Calculated properties

ordered Sn0.875Ge0.125 in I-42m
functional: AM05
density of states within about 0.2 eV of the Fermi level: 0.515 states/eV per atom

delta-titanium nitride, +2.4% biaxial strain in the (111) plane, other dimensions held
functional: HISS
density of states within about 0.2 eV of the Fermi level: 0.328 states/eV per atom
mean Fermi velocity: 9.150 10⁵ m/s
energy relative to the unstrained cell: 25.20 meV/atom
mean in-plane stress, positive in tension: 17.20 GPa

ZrTiW2Si2 in P4mm
functional: DFT (PBEsol)
density of states within about 0.2 eV of the Fermi level: 0.631 states/eV per atom

LaAu2Zn2 in I4/mmm
functional: HISS+SOC
density of states within about 0.2 eV of the Fermi level: 0.465 states/eV per atom

CaScCu2Si2 in P-3m1
functional: r2SCAN-L
density of states within about 0.2 eV of the Fermi level: 0.439 states/eV per atom

Sr2Fe2OSe2F2 in I4/mmm, at 12 GPa
functional: OFR2
density of states within about 0.2 eV of the Fermi level: 0.357 states/eV per atom
spin polarisation near the Fermi level: 49.97 %
largest spin moment on one atom: 3.092 μB

Nb3Se2 in R-3m
functional: r2SCAN meta-GGA
density of states within about 0.2 eV of the Fermi level: 0.719 states/eV per atom

AgAu5Zn2 in I4/mmm
functional: r2SCAN meta-GGA
density of states within about 0.2 eV of the Fermi level: 0.300 states/eV per atom

Ta2Cr3Mn in R-3m
functional: AM05
density of states within about 0.2 eV of the Fermi level: 1.381 states/eV per atom

Ca2LaS3 in P-3m1
functional: BLYP
density of states within about 0.2 eV of the Fermi level: 0.317 states/eV per atom

RhPdCuAl in F-43m, at 3 GPa
functional: LDA (VWN)
density of states within about 0.2 eV of the Fermi level: 0.275 states/eV per atom
mean Fermi velocity: 6.341 10⁵ m/s

La2GaAl2Ge in P-6m2, +1% biaxial strain in the (0001) plane, other dimensions held
functional: rev-vdW-DF2
density of states within about 0.2 eV of the Fermi level: 0.420 states/eV per atom
energy relative to the unstrained cell: 2.760 meV/atom
mean in-plane stress, positive in tension: 1.762 GPa